compound  space group  case  functional  remark  result
glassy Zr₂Al₂O₇  -  one Kr atom, most stable location in one simulation box, center-to-nearest-atom distance in undisturbed glass: 1.76 Å, shortest contact: Kr···O 2.67 Å  rev-vdW-DF2 on r2SCAN+rVV10 geometries  not checked against measurements; a learned potential made the glass; bonds of the glass change  incorporation energy relative to the isolated gas species (negative if bound) 3.69 eV
Ni₂Al₃  P3̄m1, No. 164  V_Ni–F complex, F adjacent to 2 Al, relative to the defect-free crystal and gas-phase F₂, pure Ni as reservoir for the removed Ni  PBEsol on rescaled r2SCAN geometries  not checked against measurements  energy of solution ΔE_sol (ZPE not included) -1.28 eV; solution energy E_sol with r²SCAN ZPE -1.26 eV
HfC  Fm-3m  interstitial Ga  PBEsol on r2SCAN geometries  not checked against measurements  Ga defect formation energy (reference: elemental bulk Ga) 6.98 eV
amorphous AlN with one added Ni atom  -  for q = 0, averaged over cells with only the lowest-energy site of each counted  r2SCAN+rVV10 on r2SCAN geometries  not checked against measurements; a learned potential made the glass  formation energy in the Ni-rich limit (bulk Ni reference) 1.01 eV; insertion energy relative to an isolated Ni atom -3.83 eV
cobalt disilicide (CoSi₂)  Fm3̄m, No. 225  Hf at the Co position  r²SCAN  not checked against measurements  heat of solution of hafnium (references: bulk Hf and bulk Co) 3.01 eV
niobium disilicide (NbSi₂)  P6₂22, No. 180  La at the Nb position, chemical-potential range limited by precipitation of the pure elements or by vacancies forming spontaneously, without other compounds as competing phases  r²SCAN  not checked against measurements  solution energy of La under Nb-rich conditions, relative to bulk La 4.53 eV; solution energy of La under Si-rich conditions, relative to bulk La 2.92 eV
porous organosilicate glass (SiCOH) with two methyl groups to three Si (modelled as Si27C18O45H54)  -  one NO molecule, at one cell's lowest site, centred 2.78 Å from the nearest atom of the undisturbed glass, closest contact O to H 2.70 Å  PBE0-D3(BJ) on r2SCAN+rVV10 geometries  not checked against measurements; the glass is a bond-switching model; the search can miss sites where the gas takes an electron or reacts  incorporation energy relative to the isolated gas species (negative if bound) -0.20 eV
x = 1.5 composition of a-SiOₓ modeled by Si₄₄O₆₆  -  one He atom, most stable location in one simulation box, center-to-nearest-atom distance in undisturbed glass: 3.1 Å, shortest contact: He···O 3.11 Å  r2SCAN+rVV10  not checked against measurements; the glass is a bond-switching model  incorporation energy relative to the isolated gas species (negative if bound) -0.05 eV; E_sol(with ZPE) − E_sol(without ZPE) 0.01 eV
glassy As₂Se₃  -  one HF molecule, most stable location in one simulation box, center-to-nearest-atom distance in undisturbed glass: 2.96 Å, shortest contact: H···Se 2.20 Å  r2SCAN on r2SCAN+rVV10 geometries  not checked against measurements; a learned potential made the glass  incorporation energy relative to the isolated gas species (negative if bound) -0.43 eV
molybdenum disilicide (MoSi₂)  I4/mmm, No. 139  Ir at the Si position, chemical-potential range limited by precipitation of the pure elements or by vacancies forming spontaneously, without other compounds as competing phases  PBEsol on r2SCAN geometries  not checked against measurements; may not be converged with the cell's size  solution energy of Ir under Mo-rich conditions, relative to bulk Ir 2.29 eV; solution energy of Ir under Si-rich conditions, relative to bulk Ir 3.20 eV
glassy La₂Si₂O₇  -  one triplet O2 molecule, at the minimum-energy site of one simulation cell, centre 2.67 Å from the closest atom of the guest-free glass, closest contact O···O = 2.65 Å  rev-vdW-DF2 on r2SCAN+rVV10 geometries  not checked against measurements; a learned potential made the glass; the search can miss sites where the gas takes an electron or reacts  incorporation energy relative to the isolated gas species (negative if bound) 0.00 eV
Hf  P63/mmc  Pd on Hf's site  r²SCAN  not checked against measurements  Pd defect formation energy (reference: elemental bulk Pd) -0.46 eV
zirconium disilicide (ZrSi₂)  Cmcm, No. 63  Au at the Zr position  PBEsol on r2SCAN geometries  not checked against measurements  heat of solution of gold (references: bulk Au and bulk Zr) 4.05 eV
divanadium nitride (V₂N)  P3̄1m, No. 162  Y at the vanadium position  optB86b-vdW on r2SCAN geometries  not checked against measurements  heat of solution of yttrium (references: bulk Y and bulk V) 2.13 eV
nickel disilicide (NiSi₂)  Fm3̄m, No. 225  K at the Ni position, chemical-potential range limited by precipitation of the pure elements or by vacancies forming spontaneously, without other compounds as competing phases  RPBE on r2SCAN geometries  not checked against measurements  solution energy of K under Ni-rich conditions, relative to bulk K 7.81 eV; solution energy of K under Si-rich conditions, relative to bulk K 6.87 eV
tungsten mononitride (WN)  Pm3̄m, No. 221  Be at the N position  r²SCAN  not checked against measurements  Be impurity formation energy, referenced to bulk Be and N₂ 1.96 eV
palladium silicide (Pd₂Si)  P6̄2m, No. 189  Cr interstitial defect  optB86b-vdW on r2SCAN geometries  not checked against measurements  Cr defect formation energy (reference: elemental bulk Cr) 1.60 eV
OsAl  Pm-3m  I trapped at a vacancy of Os, I next to 8 Al and 6 Os, including the vacancy's formation, I taken from HI with release of H2, removed Os referred to the pure element  PBEsol on rescaled r2SCAN geometries  not checked against measurements  energy of solution ΔE_sol (ZPE not included) 3.89 eV; solution energy E_sol with r²SCAN ZPE 3.90 eV
interstitial Pt in a-SiCN:H with 39 at.% H  -  for q = 0, averaged over cells with only the lowest-energy site of each counted  DD-PBE0 on r2SCAN geometries  not checked against measurements; the glass is a bond-switching model  insertion energy relative to an isolated Pt atom -4.30 eV
Mo₃Al  Pm3̄n, No. 223  Re at the Mo position  RPBE on r2SCAN geometries  not checked against measurements  heat of solution of rhenium (references: bulk Re and bulk Mo) 0.08 eV
glassy Sc₂O₃  -  one He atom, most stable location in one simulation box, center-to-nearest-atom distance in undisturbed glass: 2.1 Å, shortest contact: He···Sc 2.14 Å  r2SCAN+rVV10  not checked against measurements; a learned potential made the glass  incorporation energy relative to the isolated gas species (negative if bound) 0.53 eV; E_sol(with ZPE) − E_sol(without ZPE) 0.07 eV
platinum (Pt)  Fm3̄m, No. 225  bound vacancy–bromine pair, Br coordination: 12 Pt, incl. E_f(vacancy), Br source: HBr, H₂ released  r²SCAN  not checked against measurements; run without spin, though r2SCAN would give the crystal moments  energy of solution ΔE_sol (ZPE not included) 3.39 eV; ZPE-corrected solution energy 3.39 eV
amorphous As₂Se₃ with one added Co atom  -  -1 charge state, Fermi level at the middle of the gap, averaged over supercells using the most stable site in each  PBEsol on r2SCAN geometries  not checked against measurements; a learned potential made the glass; the guest binds to a flaw of the glass in some cells  formation energy in the Co-rich limit (bulk Co reference) 0.08 eV; insertion energy relative to an isolated Co atom -5.74 eV
isolated Ga atom dissolved in a-SiO₂ (OH:Si = 1:6)  -  +1 charge state, Fermi level at the middle of the gap, averaged over supercells using the most stable site in each  r²SCAN  not checked against measurements; the glass is a bond-switching model  formation energy in the Ga-rich limit (bulk Ga reference) 0.57 eV; insertion energy relative to an isolated Ga atom -2.27 eV
amorphous Al₂SiO₅ with one added Ni atom  -  +3 charge state, Fermi level at the middle of the gap, averaged over supercells using the most stable site in each  PBEsol on r2SCAN geometries  not checked against measurements; a learned potential made the glass  formation energy in the Ni-rich limit (bulk Ni reference) 5.45 eV; insertion energy relative to an isolated Ni atom -0.01 eV
an extra Ti atom in amorphous Si3N4  -  charge 0, mean over cells' lowest sites  r2SCAN+rVV10 on r2SCAN geometries  not checked against measurements; a learned potential made the glass; the guest binds to a flaw of the glass in some cells; the glass settled further in some cells  formation energy in the Ti-rich limit (bulk Ti reference) -0.34 eV; insertion energy relative to an isolated Ti atom -5.22 eV
an extra Ni atom in amorphous silicon oxycarbide with 9% C and no H  -  charge 0, mean over cells' lowest sites  r²SCAN  not checked against measurements; the glass is a bond-switching model  formation energy in the Ni-rich limit (bulk Ni reference) 2.01 eV; insertion energy relative to an isolated Ni atom -2.58 eV
iridium monosilicide (IrSi)  Pnma, No. 62  Br interstitial defect, most stable configuration, Br chemical potential from HBr (reactant) and H₂ (product)  RPBE on rescaled r2SCAN geometries  not checked against measurements; the lowest interstitial has a host atom off its site, which may take a high barrier to reach; the small cell strains the interstitial, raising its energy  energy of solution ΔE_sol (ZPE not included) 6.24 eV; solution energy E_sol with r²SCAN ZPE 6.24 eV
titanium mononitride (TiN)  Fm3̄m, No. 225  Cd at the N position  RPBE on r2SCAN geometries  not checked against measurements  Cd impurity formation energy, referenced to bulk Cd and N₂ 9.42 eV
vanadium aluminum carbide (V₂AlC)  P6₃/mmc, No. 194  Sn at the C position  RPBE on r2SCAN geometries  not checked against measurements  dissolution energy of Sn with bulk Sn and diamond as reference states 8.50 eV
molybdenum mononitride (MoN)  Pnma, No. 62  V_Mo–Ar complex, Ar adjacent to 6 N and 8 Mo, E_f(vacancy) included, reference states: Ar gas for the solute, pure Mo for the removed atom  r²SCAN  not checked against measurements; the defect's cell may have distorted, which slightly raises its energy  energy of solution ΔE_sol (ZPE not included) 8.27 eV; ZPE-corrected solution energy 8.33 eV
NbN  P-6m2  Y on Nb's site, rich limits set by the pure elements or spontaneous vacancies, ignoring other compounds  r²SCAN  not checked against measurements  solution energy of Y under Nb-rich conditions, relative to bulk Y 1.35 eV; solution energy of Y under N-rich conditions, relative to bulk Y -1.30 eV